aqueous-phase reaction of HF with Si(SiH3)2(OH)-SiH3 (Si cluster model) that breaks the Si-Si bond, no further explicit waters, etchant at 1 mol/L, direct path with no adduct
functional: PBE0-D3(BJ)/SMD//B3LYP-D4
remark: this method missed its lab check; the change with temperature is unreliable
log10 of the per-bond transition state theory rate in s⁻¹ at 80 °C in 1 M etchant: -12.2

aqueous cleavage of the Si-Si bond of SiH2(OH)-SiH2PH2 (a cluster model of phosphorus-doped silicon) by HF, 3 extra explicit H2O, [etchant] = 1 M, associative pathway
functional: LC-ωPBE-D3(BJ)/SMD//B3LYP-D4
remark: this method missed its lab check; the change with temperature is unreliable
log10 of the per-bond transition state theory rate in s⁻¹ at 80 °C in 1 M etchant: -3.6

hydrolysis of the Si–H bond of the silicon cluster model SiH2(SiH3)-H in water, direct mechanism in pure water, no adduct, 3 extra explicit H2O
functional: ωB97M-V/C-PCM//B3LYP-D4
remark: this method missed its lab check; the change with temperature is unreliable
log10 of the reaction rate per bond in 1/s from the Eyring equation for pure water at 80 °C: -9.1
log10 of the reaction rate per bond in 1/s from the Eyring equation for pure water at 160 °C: -6.6

aqueous oxidation of the Si-Si bond of Si(SiH3)(PH2)(OH)-SiH3 (a cluster model of silicon with phosphorus) by peracetic acid, extra explicit H2O: 3, etchant: 1 mol/L, reaction type: multistep oxidation
functional: LC-ωPBE-D3(BJ)/SMD//B3LYP-D4
remark: this method missed its lab check; the change with temperature is unreliable
log10 of the per-bond transition state theory rate in s⁻¹ at 80 °C in 1 M etchant: -4.5

the aqueous cleavage of the Ga-As bond of Ga(OH)2(H2O)-AsH2 (a cluster model of GaAs) by water, 6 further explicit waters, in pure water, hydrolysis
functional: LC-ωPBE-D3(BJ)/SMD//B3LYP-D4
remark: this method missed its lab check; the change with temperature is unreliable; the metal has fewer neighbors than in many solids, so may react far more easily than its film; the metal may hold too few waters; ωB97M-V's barriers on metals are below measured ones
log10 of the reaction rate per bond in 1/s from the Eyring equation for pure water at 80 °C: 3.2
log10 of the reaction rate per bond in 1/s from the Eyring equation for pure water at 160 °C: 3.0

oxidation of the Si–H bond in SiF3-H by HO2⁻ in water, extra explicit H2O: 3, etchant: 1 mol/L, reaction type: multistep oxidation
functional: ωB97M-V/C-PCM//B3LYP-D4
remark: this method missed its lab check; the change with temperature is unreliable; probably too high, as this functional overestimates saddles with a long O-O bond
log10 of the per-bond transition state theory rate in s⁻¹ at 80 °C in 1 M etchant: -0.1

OH⁻-induced splitting of the Si–N bond of the water-solvated silicon nitride cluster SiF3-NH2, 3 extra explicit H2O, [etchant] = 1 M, associative pathway
functional: r2SCAN-D4/SMD//B3LYP-D4
remark: this method missed its lab check; the change with temperature is unreliable; ωB97M-V's Si-N barriers are far below those from measured etch rates
log10 of the per-bond transition state theory rate in s⁻¹ at 80 °C in 1 M etchant: 6.2

wet-etch step in which HF in water breaks the Si-O bond of the SiO2 cluster model SiF3-OSiF3, 3 extra explicit H2O, [etchant] = 1 M, associative pathway
functional: ωB97M-V/C-PCM//B3LYP-D4
remark: this method missed its lab check; the change with temperature is unreliable
log10 of the per-bond transition state theory rate in s⁻¹ at 80 °C in 1 M etchant: 7.1

H2SO4-mediated Si–N bond cleavage in the Si(NHSiH3)2(OH)-NHSiH3 cluster model of SiN_x in water, associative reaction path, 1 M etchant as a preformed complex, 3 added explicit waters
functional: LC-ωPBE-D3(BJ)/SMD//B3LYP-D4
remark: this method missed its lab check; the change with temperature is unreliable; ωB97M-V's Si-N barriers are far below those from measured etch rates
log10 of the Eyring rate constant per bond (s⁻¹) at 80 °C and 1 M preassociated etchant: 8.1
log10 of the Eyring rate constant per bond (s⁻¹) at 160 °C and 1 M preassociated etchant: 7.0

Si-N bond breaking by H2O (H3PO4-assisted, aqueous, Si3N4 cluster model Si(OH)3-NH2), 3 extra explicit H2O, [etchant] = 1 M, associative pathway
functional: LC-ωPBE-D3(BJ)/SMD//B3LYP-D4
remark: this method missed its lab check; the change with temperature is unreliable; ωB97M-V's Si-N barriers are far below those from measured etch rates
log10 of the per-bond transition state theory rate in s⁻¹ at 80 °C in 1 M etchant: 5.0
log10 of the per-bond transition state theory rate in s⁻¹ at 160 °C in 1 M etchant: 6.5

the aqueous cleavage of the Ge-O bond of Ge(OH)3-OSiH3 (a cluster model of SiGe's oxide) by OH⁻, 3 further explicit waters, etchant at 1 mol/L, associative path
functional: ωB97M-V/C-PCM//B3LYP-D4
remark: this method missed its lab check; the change with temperature is unreliable
log10 of the per-bond transition state theory rate in s⁻¹ at 80 °C in 1 M etchant: 8.2

HF-induced Ti–O bond scission in Ti(OH)3-OSi(OH)3 (a cluster representing titanium silicate) in water, 3 extra explicit H2O, [etchant] = 1 M, incoming ligand coordinates to the metal first
functional: r2SCAN-D4/SMD//B3LYP-D4
remark: this method missed its lab check; the change with temperature is unreliable; the metal has fewer neighbors than in many solids, so may react far more easily than its film; the metal may hold too few waters; ωB97M-V's barriers on metals are below measured ones; forms with a further bridge, which can be much lower, were left out
log10 of the per-bond transition state theory rate in s⁻¹ at 80 °C in 1 M etchant: 7.7